Simulation summary

PBEsol on HSE06 geometries run on wurtzite GaN, boron-manganese pair (B_Ga–Mn_Ga), charge -1, spin 5/2, about C1 symmetry, nucleus: Ga with 4 N at 1.90 to 1.96 Å, 3.24 Å from the atom with the most spin finished: e²qQ/h for ⁶⁹Ga = -11.8 MHz, Voronoi atomic spin population ρ = 0.013 electrons
r²SCAN+rVV10 run on unsupported (100) nanosheet of 12 cation layers taken from the Pbcn polymorph of GeO2 (isostructural with α-PbO2), hkl relative to a 4.3 Å × 5.3 Å × 4.8 Å cell, unpassivated (remark: the same calculation in HSE06 missed its lab check; the k-mesh can miss a band edge) finished: ionisation energy from the bulk band edge (mean of both faces) = 9.25 eV
DFT (r2SCAN) run on single interstitial W atom in a-HfAl2O5, mean over the most stable site of each cell (remark: not checked against measurements; a learned potential made the glass) finished: (5+/4+) level relative to the valence band maximum = 1.56 eV, (4+/3+) level relative to the valence band maximum = 2.58 eV, (3+/2+) level relative to the valence band maximum = 2.99 eV, (2+/0) level relative to the valence band maximum = 3.19 eV
HSE06-D3(BJ)//r²SCAN+rVV10 run on bulk InF3 (space group R-3c), etch reaction InF3(s) + 2 Htfac(g) → InF(tfac)2(g) + 2 HF(g) (tfac = trifluoroacetylacetonate) (remark: only r2SCAN+rVV10 has a lab check's verdict) finished: overall reaction energy, normalised to the number of atoms removed = 2.05 eV
PBEsol on r²SCAN geometries run on TaN (space group P-6m2, no. 187), antimony diffusing by the vacancy mechanism, on the Ta sublattice, in a pair with one Ta vacancy (remark: not checked against measurements; activation energies built on it missed their lab check) finished: in-plane migration barrier, (001) plane = 3.84 eV, upper-bound activation energy for migration in three dimensions = 4.23 eV, peak energy of the highest impurity–vacancy exchange step, measured from the most strongly bound impurity–vacancy pair = 1.77 eV
G0W0@ωB97X-D3(BJ)//ωB97X-D3(BJ) run on gaseous Ni(EtCp)(OH), name: (ethylcyclopentadienyl)(hydroxo)nickel (remark: not checked against measurements) finished: BE of occupied level 7 (levels counted from the highest, degeneracies grouped) = 9.9 eV, BE of occupied level 8 (levels counted from the highest, degeneracies grouped) = 10.4 eV, BE of occupied level 9 (levels counted from the highest, degeneracies grouped) = 10.4 eV, BE of occupied level 10 (levels counted from the highest, degeneracies grouped) = 10.8 eV, BE of occupied level 11 (levels counted from the highest, degeneracies grouped) = 11.2 eV, BE of occupied level 12 (levels counted from the highest, degeneracies grouped) = 11.9 eV
rev-vdW-DF2 run on adsorbate-free rutile SnO2(110), band of the Hf-Cl stretch of Cl bonded to Hf (one mode per cell) at the reacting site after the step HfCl4 → HfCl3* + Cl*, cell area 1.3 nm² (remark: such values missed their lab check in r2SCAN+rVV10; the product may have lower forms) finished: vibrational frequency in the harmonic approximation = 393 cm-1
r²SCAN+rVV10 run on bare Mo(110), gain peak (mostly the symmetric stretch of H bonded to Mo and Si) in the infrared difference spectrum (after less before, reacting groups only, field normal to the surface, 20 cm-1 line width) of the step SiH2Cl2 → SiH2Cl* + Cl*, 1.1 nm² cell (remark: not checked against measurements; the product may have lower forms) finished: IR intensity gain per cell, expressed as a single line of equal peak height = 31 km/mol